{"formula": "vacancy-compensated Sc-doped Pca2₁ Hf0.5Zr0.5O2, Sc on 12.5% of cation sites and vacancies on 3.12% of O sites", "case": "epitaxially strained to the (111) plane of the polar phase at +2% biaxial strain, in its own lowest-energy orientation, single Hf14Zr14Sc4O62 SQS", "xc": "HSE06 on r2SCAN+rVV10 geometries", "remark": "not checked against measurements; the polar phase is strongly distorted; the best-oriented polar phase is strongly distorted", "shift of the highest occupied level from its position in the polar Pca2_1 film, using anion alignment [eV]": 0.00, "lowest unoccupied level relative to that of the polar Pca21 film, aligned at the anions [eV]": 0.00}
{"formula": "amorphous 1:1:4 indium-gallium-zinc oxide", "case": "O atom (bonded to 2 In and 2 Zn; 3.00 Å from the defect) (the lower in shift of 2 such) at an O vacancy holding one H (charge +1; as H on metal; the missing O was bonded to 2 In and 2 Zn; nearest metals In at 1.9 Å, Zn at 2.0 Å, Zn at 2.2 Å, In at 3.0 Å and Ga at 3.0 Å)", "xc": "DFT (r2SCAN)", "remark": "not checked against measurements; a learned potential made the glass; without the cell's charged background, about 0.2 eV higher per unit of positive charge; with the core hole its sign may differ", "initial-state ΔBE(O 1s) vs. the O mean in the defect-free film [eV]": -0.32, "O 1s binding energy shift without final-state effects, relative to the same atom in the absence of the defect [eV]": 0.02}